Relaxed structures from a DFT study of Te on P's site in Ga3AlP4 (P-43m)

They can include metastable forms and reference structures, such as a clean host or a free molecule. Learned potentials proposed many of the starting structures, and made any amorphous part.

A periodic cell (Al6Ga18P23Te, charge +1), relaxed in r2SCAN:
48
Lattice="-5.4595 -5.4595 5.4595 -5.4595 5.4595 5.4595 -5.4595 0 -10.9189" pbc="T T T"
P -6.859 1.349 -6.804
Ga -8.032 -2.568 -5.621
Al -5.433 0.026 -5.459
Ga -8.21 2.722 -5.444
Te -9.547 -4.084 -4.09
P -6.786 -1.329 -4.083
P -9.553 1.353 -4.098
Ga -2.739 -0.015 -2.752
Ga -10.897 2.724 -2.756
Ga -8.184 0.014 -2.732
Ga -5.434 2.706 -2.723
Ga -11.079 -2.565 -2.575
P -4.091 -1.366 -1.37
P -12.249 1.352 -1.395
P -6.821 1.363 -1.368
P -6.786 -4.077 -1.332
P -9.536 -1.327 -1.331
P -9.563 4.055 -1.331
Ga -8.183 -2.726 0.012
Al -10.902 0.028 0.031
Al -5.463 -0.01 -0.018
Ga -8.18 2.701 0.021
P -4.106 1.365 1.332
P -9.537 -4.091 1.359
P -12.245 -1.403 1.35
P -6.822 -1.357 1.359
P -9.541 1.361 1.392
P -6.823 4.085 1.362
Ga -5.463 -2.726 2.709
Ga -8.182 -0.013 2.739
Ga -2.746 0.028 2.687
Ga -10.899 2.729 2.728
Ga -5.466 2.705 2.705
Ga -13.487 -0.159 2.888
P -6.856 -4.077 4.056
P -9.555 -1.364 4.091
P -4.108 -1.329 4.054
P -6.825 1.361 4.089
P -4.083 4.061 4.056
Al -5.606 5.316 5.306
Ga -8.206 2.708 5.445
Ga -8.206 -2.73 5.451
Al -10.905 -0.014 5.477
Al -5.462 0.011 5.454
P -6.863 -1.33 6.805
P -9.566 1.371 6.823
P -6.858 4.062 6.83
Ga -8.214 0.029 8.18

A periodic cell (Al6Ga18P23Te, charge -1), relaxed in r2SCAN with forces of up to 0.22 eV/Å left:
48
Lattice="-5.4595 -5.4595 5.4595 -5.4595 5.4595 5.4595 -5.4595 0 -10.9189" pbc="T T T"
P -6.857 1.302 -6.803
Ga -8.085 -2.61 -5.565
Al -5.448 -0.003 -5.476
Ga -8.214 2.679 -5.43
P -6.789 -1.346 -4.087
P -9.584 1.335 -4.064
Te -9.666 -3.987 -3.958
Ga -2.724 -0.004 -2.765
Ga -8.155 0.012 -2.73
Ga -10.921 2.741 -2.738
Ga -11.629 -1.963 -1.969
P -4.083 -1.364 -1.384
P -12.272 1.388 -1.39
P -6.792 1.383 -1.373
P -9.41 -1.334 -1.337
P -9.55 4.061 -1.348
Al -10.947 -0.078 -0.075
Ga -8.136 -2.738 0.002
Al -5.453 -0.003 -0.018
Ga -8.195 2.688 0.01
P -9.529 -4.098 1.336
P -9.588 1.34 1.348
P -4.087 1.351 1.339
P -6.817 4.081 1.339
P -12.266 -1.416 1.366
P -6.809 -1.352 1.368
Ga -10.881 -2.739 2.72
Ga -5.463 -2.717 2.721
Ga -8.196 0.018 2.708
Ga -2.724 -0.013 2.707
Ga -10.896 2.717 2.717
Ga -5.457 2.713 2.701
Ga -13.531 -0.133 2.821
P -6.83 -4.103 4.063
P -9.534 -1.364 4.078
P -4.113 -1.338 4.076
P -12.235 1.351 4.103
P -6.821 1.366 4.074
P -4.072 4.052 4.054
Ga -8.187 -2.739 5.444
Ga -8.203 2.709 5.44
Al -5.507 5.356 5.35
Al -10.893 -0.004 5.461
Al -5.472 0 5.465
P -6.854 -1.336 6.76
P -9.578 1.387 6.822
P -6.836 4.071 6.793
Ga -8.191 0.016 8.159

A periodic cell (Al12Ga36P47Te, charge +1), relaxed in r2SCAN:
96
Lattice="5.4595 10.9189 5.4595 5.4595 5.4595 -10.9189 -5.4595 10.9189 -5.4595" pbc="T T T"
Ga 2.89 16.219 -13.486
P 1.356 14.978 -12.25
Ga 2.745 13.625 -10.895
Al 0.008 16.384 -10.903
Ga 2.728 19.104 -10.896
P 4.053 9.592 -9.563
P 1.361 12.283 -9.564
P -1.365 15.017 -9.56
P 4.096 15.015 -9.55
P 1.363 17.745 -9.548
P 4.093 20.478 -9.549
Ga 2.703 10.947 -8.176
Ga 5.457 13.647 -8.184
Ga 0.026 13.661 -8.217
Ga 2.737 16.382 -8.186
Ga 5.458 19.105 -8.188
Ga 2.725 21.84 -8.187
Ga 5.46 24.548 -8.193
Ga 5.294 8.356 -8.022
P -1.326 12.277 -6.861
P 4.058 6.818 -6.785
P 1.359 9.557 -6.825
P 6.837 9.593 -6.785
P 4.093 12.287 -6.818
P 1.37 15.016 -6.831
P 6.819 15.016 -6.825
P 4.098 17.745 -6.822
P 1.364 20.477 -6.825
P 6.82 20.477 -6.829
P 4.093 23.202 -6.822
Ga -2.564 13.815 -5.624
Ga 2.73 2.733 -5.464
Al 0.015 10.923 -5.451
Ga 8.159 13.625 -5.463
Ga 2.731 13.655 -5.458
Al 0.029 16.398 -5.471
Al 5.455 16.377 -5.459
Ga 2.734 19.114 -5.465
Ga 8.168 19.104 -5.458
Al 5.458 21.836 -5.462
Ga 2.701 8.202 -5.433
Al 5.446 10.938 -5.429
P 1.355 6.824 -4.098
P -1.332 9.518 -4.101
P 4.087 9.557 -4.088
Te -4.093 12.293 -4.092
P 1.37 12.286 -4.097
P 6.81 12.286 -4.081
P 4.093 15.017 -4.095
P 9.518 14.983 -4.085
P -1.327 15.052 -4.081
P 1.378 17.747 -4.108
P 6.814 17.748 -4.096
P 4.095 20.478 -4.098
Ga 2.742 5.487 -2.755
Ga -0.005 19.084 -2.758
Ga 0.024 8.166 -2.713
Ga 5.46 8.195 -2.728
Ga 2.731 10.924 -2.722
Ga 0.022 13.645 -2.731
Ga 5.454 13.655 -2.724
Ga 2.731 16.381 -2.734
Ga 8.169 16.385 -2.733
Ga 5.453 19.111 -2.729
Ga 2.725 21.845 -2.749
P 1.355 4.133 -1.405
P -1.364 6.819 -1.364
P 4.101 6.828 -1.366
P 1.369 9.556 -1.362
P 4.096 12.287 -1.362
P 1.369 15.018 -1.366
P 6.82 15.018 -1.364
P -1.361 17.743 -1.36
P 4.096 17.742 -1.366
P 1.374 20.442 -1.401
P -1.329 12.296 -1.328
Al 0.006 5.473 0.008
Ga 2.735 8.188 -0.002
Al 0.023 10.91 0.024
Al 5.458 10.917 -0.005
Ga 2.73 13.646 0
Al -0.002 16.37 -0.001
Al 5.456 16.377 0
Ga 2.725 19.09 0.002
P 1.364 6.832 1.363
P 4.094 9.557 1.36
P 1.364 12.29 1.364
P 6.822 12.288 1.354
P 4.091 15.017 1.362
P 1.361 17.737 1.361
Ga 2.727 5.48 2.727
Ga 2.71 10.913 2.712
Ga 5.46 13.645 2.71
Ga 2.729 16.376 2.73
P 4.066 12.296 4.066
Al 5.312 10.769 5.312

A periodic cell (Al12Ga36P47Te, charge -1), relaxed in r2SCAN:
96
Lattice="5.4595 10.9189 5.4595 5.4595 5.4595 -10.9189 -5.4595 10.9189 -5.4595" pbc="T T T"
Te 1.244 17.868 -14.893
Ga 2.737 10.911 -13.634
P 4.101 12.272 -12.265
P 1.373 14.988 -12.263
Ga 2.736 8.181 -10.908
Ga -2.724 13.647 -10.92
Ga 2.733 13.621 -10.901
Al 0.004 16.375 -10.917
Ga 2.77 19.104 -10.915
P 4.077 9.578 -9.598
P 1.347 12.287 -9.56
P -1.365 15.018 -9.554
P 4.101 15.008 -9.561
P 1.376 17.748 -9.561
P 4.113 20.476 -9.539
Ga 0.012 8.182 -8.182
Ga -2.712 10.915 -8.203
Ga 2.732 10.924 -8.192
Ga 5.461 13.648 -8.184
Ga 0.009 13.653 -8.211
Ga 2.741 16.376 -8.199
Ga 0.002 19.107 -8.185
Ga 5.47 19.107 -8.182
Ga 2.717 21.847 -8.209
Ga 5.468 24.557 -8.192
Ga 4.762 8.933 -7.417
P -1.319 12.263 -6.851
P 4.055 6.759 -6.787
P 1.372 9.54 -6.824
P 6.973 9.59 -6.815
P 4.095 12.303 -6.832
P 1.375 15.014 -6.843
P 6.837 15.004 -6.829
P 4.107 17.736 -6.825
P 1.379 20.47 -6.83
P 6.827 20.466 -6.817
P 4.093 23.199 -6.832
Ga -2.607 13.728 -5.571
Al 5.419 10.826 -5.535
Al 0.028 10.901 -5.462
Ga 8.165 13.602 -5.455
Ga 2.748 13.659 -5.471
Al 0.03 16.378 -5.484
Al 5.469 16.363 -5.461
Ga 2.745 19.106 -5.465
Al 5.461 21.838 -5.466
Ga 2.717 8.157 -5.429
P 1.33 6.801 -4.074
P -1.327 9.523 -4.101
P 4.084 9.535 -4.07
P 6.77 12.246 -4.121
P 1.397 12.268 -4.101
P -1.306 15.026 -4.111
P 4.101 15.012 -4.089
P 9.533 14.972 -4.104
P 1.383 17.735 -4.111
P 6.827 17.725 -4.095
P 4.11 20.465 -4.102
Ga 2.732 5.462 -2.74
Ga 0.001 8.159 -2.706
Ga 2.749 10.893 -2.705
Ga 0.03 13.626 -2.745
Ga 5.466 13.63 -2.733
Ga -2.66 16.387 -2.738
Ga 2.739 16.371 -2.728
Ga 8.192 16.352 -2.721
Ga 0.022 19.097 -2.748
Ga -2.618 10.808 -2.64
P 1.371 4.106 -1.386
P 4.106 6.814 -1.37
P 1.365 9.54 -1.359
P 4.102 12.278 -1.355
P 1.371 15.005 -1.368
P 6.814 14.996 -1.365
P 4.105 17.731 -1.363
P -1.328 17.76 -1.364
P 1.395 20.445 -1.395
P -1.317 12.271 -1.348
Al 0.014 5.449 0.012
Ga 2.738 8.173 -0.004
Al 0.022 10.898 0.011
Al 5.468 10.904 -0.005
Ga 2.736 13.639 0.002
Al 0.009 16.367 -0.001
Al 5.457 16.355 0.007
Ga 2.743 19.088 0.004
P 1.384 6.82 1.373
P 4.102 9.544 1.358
P 1.368 12.279 1.365
P 6.829 12.273 1.358
P 4.089 15.002 1.373
P 1.373 17.732 1.364
Ga 2.732 10.908 2.72
Ga 5.468 13.637 2.727
P 4.087 12.276 4.079
Al 5.393 10.808 5.367

A periodic cell (Al6Ga18P23Te, charge +1), relaxed in HSE06:
48
Lattice="-5.4595 -5.4595 5.4595 -5.4595 5.4595 5.4595 -5.4595 0 -10.9189" pbc="T T T"
P -6.859 1.349 -6.804
Ga -8.032 -2.568 -5.621
Al -5.433 0.026 -5.459
Ga -8.21 2.722 -5.444
Te -9.547 -4.084 -4.09
P -6.786 -1.329 -4.083
P -9.553 1.353 -4.098
Ga -2.739 -0.015 -2.752
Ga -10.897 2.724 -2.756
Ga -8.184 0.014 -2.732
Ga -5.434 2.706 -2.723
Ga -11.079 -2.565 -2.575
P -4.091 -1.366 -1.37
P -12.249 1.352 -1.395
P -6.821 1.363 -1.368
P -6.786 -4.077 -1.332
P -9.536 -1.327 -1.331
P -9.563 4.055 -1.331
Ga -8.183 -2.726 0.012
Al -10.902 0.028 0.031
Al -5.463 -0.01 -0.018
Ga -8.18 2.701 0.021
P -4.106 1.365 1.332
P -9.537 -4.091 1.359
P -12.245 -1.403 1.35
P -6.822 -1.357 1.359
P -9.541 1.361 1.392
P -6.823 4.085 1.362
Ga -5.463 -2.726 2.709
Ga -8.182 -0.013 2.739
Ga -2.746 0.028 2.687
Ga -10.899 2.729 2.728
Ga -5.466 2.705 2.705
Ga -13.487 -0.159 2.888
P -6.856 -4.077 4.056
P -9.555 -1.364 4.091
P -4.108 -1.329 4.054
P -6.825 1.361 4.089
P -4.083 4.061 4.056
Al -5.606 5.316 5.306
Ga -8.206 2.708 5.445
Ga -8.206 -2.73 5.451
Al -10.905 -0.014 5.477
Al -5.462 0.011 5.454
P -6.863 -1.33 6.805
P -9.566 1.371 6.823
P -6.858 4.062 6.83
Ga -8.214 0.029 8.18

A periodic cell (Al6Ga18P23Te, charge -1), relaxed in HSE06 with forces of up to 0.11 eV/Å left:
48
Lattice="-5.4595 -5.4595 5.4595 -5.4595 5.4595 5.4595 -5.4595 0 -10.9189" pbc="T T T"
P -6.851 1.296 -6.8
Ga -8.087 -2.607 -5.551
Al -5.434 -0.006 -5.48
Ga -8.214 2.679 -5.436
P -6.771 -1.339 -4.086
P -9.585 1.338 -4.061
Te -9.688 -3.976 -3.963
Ga -2.728 -0.006 -2.763
Ga -8.157 0.006 -2.733
Ga -10.923 2.745 -2.732
Ga -11.619 -1.98 -1.987
P -4.091 -1.362 -1.384
P -12.281 1.386 -1.387
P -6.793 1.371 -1.372
P -9.414 -1.341 -1.33
P -9.534 4.057 -1.347
Al -10.949 -0.073 -0.076
Ga -8.137 -2.746 0.011
Al -5.451 -0.002 -0.014
Ga -8.185 2.684 0.016
P -9.538 -4.096 1.346
P -9.588 1.337 1.341
P -4.091 1.358 1.34
P -6.815 4.083 1.346
P -12.268 -1.414 1.356
P -6.808 -1.352 1.367
Ga -10.889 -2.735 2.725
Ga -5.46 -2.719 2.719
Ga -8.198 0.017 2.707
Ga -2.728 -0.009 2.706
Ga -10.893 2.712 2.718
Ga -5.455 2.718 2.708
Ga -13.534 -0.118 2.811
P -6.831 -4.104 4.057
P -9.536 -1.363 4.078
P -4.112 -1.339 4.077
P -12.231 1.349 4.112
P -6.821 1.362 4.071
P -4.069 4.063 4.059
Ga -8.189 -2.743 5.436
Ga -8.2 2.712 5.431
Al -5.515 5.358 5.354
Al -10.889 -0.009 5.465
Al -5.468 0.004 5.461
P -6.854 -1.34 6.751
P -9.575 1.39 6.813
P -6.842 4.071 6.798
Ga -8.188 0.014 8.156

A periodic cell (Al6Ga18P23Te, net moment 1 μB), relaxed in HSE06 with forces of up to 0.10 eV/Å left:
48
Lattice="-5.4595 -5.4595 5.4595 -5.4595 5.4595 5.4595 -5.4595 0 -10.9189" pbc="T T T"
P -6.858 1.35 -6.809
Ga -8.02 -2.543 -5.633
Al -10.914 0.01 -5.458
Al -5.444 0.019 -5.467
Ga -8.207 2.733 -5.446
Te -9.541 -4.08 -4.09
P -6.783 -1.325 -4.076
P -9.55 1.354 -4.099
Ga -2.739 -0.006 -2.754
Ga -10.898 2.735 -2.756
Ga -8.189 0.011 -2.735
Ga -5.434 2.7 -2.725
Ga -11.085 -2.542 -2.568
P -4.09 -1.37 -1.372
P -12.246 1.351 -1.397
P -6.822 1.365 -1.368
P -6.785 -4.08 -1.328
P -9.532 -1.323 -1.327
P -9.567 4.056 -1.327
Ga -8.183 -2.736 0.012
Al -10.909 0.022 0.025
Al -5.464 -0.007 -0.019
Ga -8.182 2.695 0.022
P -4.109 1.363 1.329
P -9.543 -4.096 1.354
P -12.245 -1.4 1.35
P -6.822 -1.363 1.358
P -9.544 1.358 1.392
P -6.822 4.083 1.358
Ga -5.465 -2.733 2.71
Ga -8.179 -0.005 2.74
Ga -2.745 0.023 2.69
Ga -10.901 2.72 2.731
Ga -5.466 2.701 2.703
Ga -13.488 -0.166 2.889
P -6.854 -4.082 4.059
P -9.554 -1.368 4.09
P -4.116 -1.322 4.052
P -6.822 1.363 4.095
P -4.087 4.062 4.057
Al -5.598 5.316 5.316
Ga -8.205 -2.738 5.449
Ga -8.21 2.704 5.447
Al -10.902 -0.008 5.477
P -6.864 -1.326 6.799
P -9.565 1.368 6.826
P -6.859 4.066 6.829
Ga -8.21 0.019 8.185

A periodic cell (Al6Ga18P23Te, charge +1), relaxed in DD-RSH-CAM:
48
Lattice="-5.4595 -5.4595 5.4595 -5.4595 5.4595 5.4595 -5.4595 0 -10.9189" pbc="T T T"
P -6.853 1.343 -6.799
Ga -8.032 -2.569 -5.621
Al -5.433 0.027 -5.458
Ga -8.21 2.722 -5.444
Te -9.553 -4.09 -4.095
P -6.78 -1.324 -4.09
P -9.558 1.348 -4.104
Ga -2.739 -0.016 -2.752
Ga -10.897 2.724 -2.756
Ga -8.184 0.013 -2.732
Ga -5.434 2.706 -2.723
Ga -11.078 -2.565 -2.575
P -4.098 -1.36 -1.363
P -12.243 1.346 -1.39
P -6.815 1.358 -1.363
P -9.543 -1.321 -1.325
P -9.569 4.061 -1.325
Ga -8.183 -2.727 0.012
Al -10.903 0.029 0.031
Al -5.463 -0.01 -0.017
Ga -8.18 2.701 0.021
P -12.24 -1.397 1.344
P -4.112 1.36 1.327
P -9.542 -4.097 1.354
P -6.816 -1.352 1.353
P -9.546 1.356 1.387
P -6.818 4.09 1.356
Ga -5.463 -2.725 2.709
Ga -8.182 -0.013 2.738
Ga -2.746 0.027 2.687
Ga -10.899 2.73 2.728
Ga -5.465 2.705 2.705
Ga -13.487 -0.16 2.888
P -6.851 -4.082 4.061
P -9.561 -1.358 4.097
P -4.114 -1.323 4.06
P -12.24 1.377 4.133
P -6.819 1.356 4.094
P -4.089 4.067 4.062
Al -5.607 5.317 5.307
Ga -8.206 2.708 5.445
Ga -8.206 -2.73 5.451
Al -10.906 -0.013 5.477
Al -5.462 0.012 5.454
P -6.857 -1.325 6.799
P -9.572 1.366 6.817
P -6.852 4.067 6.824
Ga -8.214 0.028 8.18

A periodic cell (Al6Ga18P23Te, charge -1), relaxed in DD-RSH-CAM with forces of up to 0.15 eV/Å left:
48
Lattice="-5.4595 -5.4595 5.4595 -5.4595 5.4595 5.4595 -5.4595 0 -10.9189" pbc="T T T"
P -6.841 1.288 -6.803
Ga -8.091 -2.61 -5.547
Al -5.433 -0.011 -5.479
Ga -8.211 2.677 -5.443
P -6.771 -1.338 -4.085
P -9.589 1.341 -4.066
Te -9.71 -3.953 -3.942
Ga -2.727 -0.004 -2.763
Ga -8.161 0.008 -2.737
Ga -10.927 2.746 -2.73
Ga -11.613 -1.989 -1.995
P -4.091 -1.357 -1.38
P -12.28 1.377 -1.383
P -6.793 1.368 -1.371
P -9.419 -1.342 -1.33
P -9.534 4.06 -1.347
Al -10.943 -0.069 -0.072
Ga -8.139 -2.75 0.012
Al -5.452 -0.001 -0.015
Ga -8.184 2.684 0.016
P -9.543 -4.1 1.344
P -12.266 -1.411 1.349
P -9.59 1.336 1.341
P -4.095 1.354 1.339
P -6.812 4.088 1.343
P -6.808 -1.348 1.362
Ga -10.889 -2.734 2.726
Ga -5.461 -2.718 2.718
Ga -8.199 0.019 2.708
Ga -2.728 -0.013 2.704
Ga -10.892 2.713 2.721
Ga -5.456 2.718 2.708
Ga -13.539 -0.112 2.804
P -6.826 -4.107 4.061
P -9.537 -1.36 4.083
P -4.115 -1.338 4.08
P -12.231 1.348 4.112
P -6.818 1.359 4.075
P -4.071 4.065 4.061
Ga -8.19 -2.747 5.436
Ga -8.201 2.71 5.432
Al -5.51 5.362 5.359
Al -10.89 -0.006 5.464
Al -5.465 0.006 5.46
P -6.842 -1.344 6.744
P -9.576 1.385 6.814
P -6.838 4.073 6.793
Ga -8.184 0.008 8.152

A periodic cell (Al6Ga18P23Te, net moment 1 μB), relaxed in DD-RSH-CAM:
48
Lattice="-5.4595 -5.4595 5.4595 -5.4595 5.4595 5.4595 -5.4595 0 -10.9189" pbc="T T T"
P -6.852 1.345 -6.804
Ga -8.02 -2.543 -5.634
Al -10.915 0.011 -5.457
Al -5.444 0.02 -5.467
Ga -8.207 2.733 -5.447
Te -9.546 -4.086 -4.095
P -6.778 -1.32 -4.083
P -9.555 1.349 -4.104
Ga -2.739 -0.007 -2.755
Ga -10.897 2.735 -2.757
Ga -8.189 0.01 -2.735
Ga -5.433 2.7 -2.725
Ga -11.085 -2.542 -2.568
P -4.097 -1.364 -1.365
P -12.24 1.345 -1.392
P -6.816 1.36 -1.363
P -9.538 -1.317 -1.321
P -9.573 4.061 -1.321
Ga -8.183 -2.737 0.012
Al -10.91 0.023 0.026
Al -5.464 -0.006 -0.019
Ga -8.182 2.695 0.022
P -9.548 -4.101 1.349
P -12.239 -1.394 1.344
P -4.115 1.358 1.324
P -6.816 -1.358 1.352
P -9.549 1.352 1.387
P -6.816 4.088 1.352
Ga -5.464 -2.733 2.709
Ga -8.179 -0.006 2.74
Ga -2.745 0.022 2.69
Ga -10.901 2.72 2.73
Ga -5.466 2.701 2.703
Ga -13.488 -0.167 2.889
P -6.849 -4.087 4.064
P -9.56 -1.362 4.097
P -4.122 -1.316 4.059
P -12.239 1.373 4.136
P -6.816 1.358 4.1
P -4.093 4.068 4.063
Al -5.598 5.317 5.317
Ga -8.205 -2.738 5.449
Ga -8.21 2.703 5.447
Al -10.902 -0.007 5.478
P -6.858 -1.32 6.793
P -9.571 1.362 6.821
P -6.853 4.071 6.823
Ga -8.21 0.019 8.185
